Calculated properties

We ran r²SCAN on monoclinic CeTh₂PuS₄ [P2/m] and found that its sizes of spin moments (with spin-orbit coupling, Ce) is 0.90 μB, its sizes of spin moments (with spin-orbit coupling, Pu) is 4.76 μB and its net spin moment (with spin-orbit coupling) is 5.31 μB per formula unit.

We ran r²SCAN+rVV10 on hexagonal Nb₂Te₃Se [P6̄m2] and found that its sizes of spin moments (with spin-orbit coupling, Nb) is 0.52 μB and its net spin moment (with spin-orbit coupling) is 1.52 μB per formula unit.

When rhombohedral HfTiMn₄ [R3m] is calculated with r²SCAN, the sizes of spin moments (with spin-orbit coupling, Hf) is 0.37 μB, the sizes of spin moments (with spin-orbit coupling, Ti) is 1.02 μB and the net spin moment (with spin-orbit coupling) is 4.01 μB per formula unit.

When monoclinic CaPdNpSe₃ [P2₁/m] is calculated with r²SCAN, the sizes of spin moments (with spin-orbit coupling, Np) is 3.22 μB and the net spin moment (with spin-orbit coupling) is 3.39 μB per formula unit.

We ran r²SCAN+rVV10 on orthorhombic EuYbInS₄ [Pnma] and found that its sizes of spin moments (with spin-orbit coupling, Eu) is 6.52 μB, its sizes of spin moments (with spin-orbit coupling, Yb) is 0.46 μB and its net spin moment (with spin-orbit coupling) is 6.09 μB per formula unit.

When rhombohedral Sr₃Th₃PuN₈ [R3̄m] is calculated with r²SCAN, the sizes of spin moments (with spin-orbit coupling, Pu) is 2.09 μB.

We ran r²SCAN on orthorhombic Sr₂CuNpS₅ [Cmc2₁] and found that its sizes of spin moments (with spin-orbit coupling, Cu) is 0.18 μB and its sizes of spin moments (with spin-orbit coupling, Np) is 2.41 μB.

We ran r²SCAN+U+rVV10 on triclinic BaMnSn₂F₈ [P1̄] and found that its sizes of spin moments (with spin-orbit coupling, Mn) is 4.19 μB.

We ran r²SCAN+rVV10 on monoclinic ordered K₁.₅Na₀.₅PaSe₃ [C2/m] and found that its sizes of spin moments (with spin-orbit coupling, Pa) is 0.86 μB.

We ran r²SCAN+U on monoclinic K₂SrNpO₄ [P2/m] and found that its sizes of spin moments (with spin-orbit coupling, Np) is 2.45 μB and its net spin moment (with spin-orbit coupling) is 2.87 μB per formula unit.

We ran r²SCAN on tetragonal GdPuO₄ [I4₁/amd] and found that its sizes of spin moments (with spin-orbit coupling, Gd) is 6.84 μB, its sizes of spin moments (with spin-orbit coupling, Pu) is 2.79 μB and its net spin moment (with spin-orbit coupling) is 9.84 μB per formula unit.

We ran r²SCAN+U on triclinic ordered Sr₂CuW₀.₄Mo₀.₆O₆ [P1̄] and found that its sizes of spin moments (with spin-orbit coupling, Cu) is 0.72 μB.